First-principles data

Crystal & Case & Functional & Remark & Result \\
\hline
Ti_Si in the Mo(110)/a-SiO2/Mo(110) stack with 1.8 excess O per nm² & 2.5 Å from the electrode's outer plane at interface 1, at a site bonded to 4 O, 8.9×10¹³ per cm² & HSE06 & one site in one model; includes another atom's leaving its site; includes a wider rearrangement of the stack; a hybrid's energy for a metal is a doubtful reference; not checked against measurements & formation energy at the electrode's Fermi level (against hcp Ti and Si) -1.99 eV \\
substitutional La on the Hf site in the TiN(001)/m-HfO2(010)/TiN(001) metal–insulator–metal stack & 4.5 Å from the electrode's outer plane at interface 1, in the monoclinic HfO2, at a site bonded to 6 O, 9.4×10¹³ per cm² & HSE06 & one site in one model; the defect moves or rebonds away from this site; includes a wider rearrangement of the stack; a hybrid's energy for a metal is a doubtful reference; not checked against measurements & formation energy at the electrode's Fermi level (against double hcp La and hcp Hf) -1.48 eV \\
interstitial oxygen in a monoclinic HfO2(010) stack between Mo(110) electrodes & 1.4 Å from the electrode's outer plane at interface 2, 9.4×10¹³ per cm² & PBEsol & one site in one model; not checked against measurements & formation energy at the electrode's Fermi level (against O2 molecules) -4.64 eV \\
O_N substitution in the TiN(001)/amorphous SiO2/TiN(001) sandwich containing 1.7 extra O per nm² & in the electrode's outer plane at interface 1, at a site bonded to 5 Ti, 8.6×10¹³ per cm² & HSE06 & one site in one model; not checked against measurements & formation energy at the electrode's Fermi level (against O2 molecules and N2 molecules) -2.18 eV \\